Calculated properties

DFT-PBE run on SnSi3O8 [Immm] finished: wavenumber of the lowest-lying optical phonon at the Brillouin zone centre (negative if imaginary) = -136.6 1/cm
SevenNet-0 (machine-learned potential) run on RuNiAgAl [F4̄3m] finished: wavenumber of the lowest-lying optical phonon at the Brillouin zone centre (negative if imaginary) = 109.1 1/cm
MACE-MPA-0 (machine-learned potential) run on Co₁₀B₄CTe [I422] finished: wavenumber of the lowest-lying optical phonon at the Brillouin zone centre (negative if imaginary) = 76.90 1/cm
PET-OMAD-S (machine-learned potential) run on TaWMoP3 [P-6] finished: wavenumber of the lowest-lying optical phonon at the Brillouin zone centre (negative if imaginary) = 143.3 1/cm
GFN1-xTB (tight binding) run on TiN, under biaxial strain of -4.5% in the (001) plane finished: wavenumber of the lowest-lying optical phonon at the Brillouin zone centre (negative if imaginary) = 176.3 1/cm
PET-OMat-S (machine-learned potential) run on wurtzite SiGe [P6₃mc], under biaxial strain of +1.6% in the (101̄0) plane finished: wavenumber of the lowest-lying optical phonon at the Brillouin zone centre (negative if imaginary) = 75.54 1/cm
MACE-MPA-0 (machine-learned potential) run on HfTi6C2N5 [R3m] finished: wavenumber of the lowest-lying optical phonon at the Brillouin zone centre (negative if imaginary) = 82.19 1/cm
PET-OMat-S (machine-learned potential) run on Ta2HfN3 [P-6m2] finished: wavenumber of the lowest-lying optical phonon at the Brillouin zone centre (negative if imaginary) = 57.86 1/cm